Computed values

At the PBEsol level, Li<sub>2</sub>YAlSeS<sub>3</sub> (space group Pm) shows a mean electron effective mass of 0.44 electron masses. At the r2SCAN level, NaLiAl2Te4 (space group I-4) (remark: doubtful) shows a mean electron effective mass of 0.53 electron masses. According to HLE16, InGa<sub>2</sub>Al<sub>2</sub>N<sub>5</sub> (space group Cm) has a mean electron effective mass of 0.26 electron masses. According to LDA, SiGeS<sub>2</sub>Se<sub>2</sub> (space group P2<sub>1</sub>) has a mean electron effective mass of 0.80 electron masses. According to PBEsol, MnGa<sub>2</sub>O<sub>4</sub> (space group I-4) (remark: doubtful: the gap is so narrow that the bands may be inverted) has a mean electron effective mass of 0.24 electron masses. According to r2SCAN, MgHgZn2S4 (space group R3m) has a mean electron effective mass of 0.18 electron masses. According to LDA, GaAl4P4As (space group R3m) has a mean electron effective mass of 0.32 electron masses. At the r2SCAN level, CsAlH<sub>4</sub> (space group F-43m) shows a mean electron effective mass of 0.88 electron masses. At the PBEsol level, CsKGa<sub>2</sub>S<sub>4</sub> (space group I422) shows a mean electron effective mass of 0.44 electron masses. According to optPBE-vdW, MgAu2O4 (space group I41/a) has a mean electron effective mass of 3.78 electron masses. At the r2SCAN+D3(BJ) level, Cd3HgZn2S6 (space group P3m1) shows a mean electron effective mass of 0.15 electron masses. At the r2SCAN level, Na<sub>2</sub>YScS<sub>4</sub> (space group P2/m) (remark: doubtful) shows a mean electron effective mass of 0.68 electron masses. According to PBEsol, CaPbTi<sub>2</sub>O<sub>6</sub> (space group Pmm2) (remark: doubtful) has a mean electron effective mass of 0.85 electron masses. At the r2SCAN+D3(BJ) level, Bi<sub>2</sub>SO<sub>6</sub> (space group C2/c) shows a mean electron effective mass of 0.54 electron masses. According to HISS+SOC, LiAgZnSiSe<sub>3</sub>Te (space group P1) has a mean electron effective mass of 0.20 electron masses. According to PBEsol, Na<sub>4</sub>H<sub>2</sub>O<sub>2</sub>BrCl (space group Pm) has a mean electron effective mass of 0.38 electron masses. According to HISS, ScInAl<sub>2</sub>N<sub>4</sub> (space group C2/m) has a mean electron effective mass of 0.54 electron masses. At the mBEEF level, Al5P2AsBi2 (space group I-4m2) shows a mean electron effective mass of 0.25 electron masses. At the r2SCAN level, RbMg<sub>4</sub>Bi<sub>3</sub> (space group P4/mmm) (remark: doubtful: two programs disagree under PBEsol) shows a mean electron effective mass of 0.37 electron masses. According to r2SCAN, TlZnRhI<sub>6</sub> (space group P312) has a mean electron effective mass of 0.77 electron masses. According to TASK, RbLiGeF<sub>6</sub> (space group P312) has a mean electron effective mass of 1.03 electron masses. At the r2SCAN+D4 level, BaSrAlGa<sub>3</sub>O<sub>8</sub> (space group P3) shows a mean electron effective mass of 0.38 electron masses. According to BEEF-vdW, ordered In<sub>0.8</sub>Al<sub>0.2</sub>P (space group Imm2) has a mean electron effective mass of 0.08 electron masses. At the SCAN level, InAl3Sb4 (space group P-4m2) shows a mean electron effective mass of 0.15 electron masses.